DFT results

DD-PBE0 on HSE06 geometries predicts that the complex formed by a substitutional Al dopant and a substitutional B dopant in diamond cubic Si (charge -1, spin 1/2, about C3v symmetry, nucleus: Si with 4 Si at 2.36 to 2.37 Å, 6.11 Å from the atom with the most spin, mean of 3 alike) (remark: probably depends on the cell's size; the isotropic part lacks core polarization) has an isotropic part of the ²⁹Si hyperfine tensor of -2.56 MHz and an anisotropic HF interaction constant b for ²⁹Si (defined by A∥ = a + 2b) of -2.63 MHz.
DD-PBE0 on HSE06 geometries predicts that the complex formed by substitutional P on the Si site and N in an interstitial position in 4H-CSi (space group No. 186) (4H polytype, charge +1, spin 1/2, on the quasi-cubic site of Si, about C1 symmetry, nucleus: Si with 1 N at 1.72 Å and 3 C at 1.84 to 1.91 Å, 2.53 Å from the atom with the most spin, mean of 2 alike) (remark: the isotropic part lacks core polarization) has an isotropic part of the ²⁹Si hyperfine tensor of -71.7 MHz and an anisotropic HF interaction constant b for ²⁹Si (defined by A∥ = a + 2b) of -5.13 MHz.
PBEsol on HSE06 geometries gives the complex formed by the N vacancy and H in an interstitial position in β-N₄Si₃ (space group No. 176) (charge -3, spin 1/2, on the N site with 3 Si at a mean 1.74 Å, about Cs symmetry, nucleus: Si with 4 N at 1.69 to 1.77 Å, 3.41 Å from the atom with the most spin) (remark: the isotropic part lacks core polarization) an isotropic part of the ²⁹Si hyperfine tensor of -50.4 MHz and an anisotropic HF interaction constant b for ²⁹Si (defined by A∥ = a + 2b) of -2.15 MHz.
HSE06 predicts that substitutional P on the O site in alpha-quartz O₂Si (space group No. 154) (charge 0, spin 1/2, about C1 symmetry, nucleus: Si with 3 O at 1.61 to 1.62 Å and 1 P at 2.17 Å, 2.17 Å from the atom with the most spin, mean of 2 alike) (remark: the isotropic part lacks core polarization) has an isotropic part of the ²⁹Si hyperfine tensor of 32.1 MHz and an anisotropic HF interaction constant b for ²⁹Si (defined by A∥ = a + 2b) of -1.06 MHz.